Fe-site Mn in tetragonal FeNiZn2 (#99) (1 in 8) was studied in hybrid DFT (HSE06), where its density of states within about 0.4 eV of the Fermi energy equals 0.271 states/eV per atom, its spin polarisation near the Fermi level equals -24.00 %, its net spin magnetic moment per cell equals 28.73 μB and its largest local spin magnetic moment μ_spin equals 3.949 μB.

Within hybrid DFT (HSE06), tetragonal LaFeCoB2 (#119) (remark: doubtful: the average over energy may be far from the value at the Fermi level itself, and can even change the other way) is found to have a density of states within about 0.4 eV of the Fermi energy of 0.221 states/eV per atom.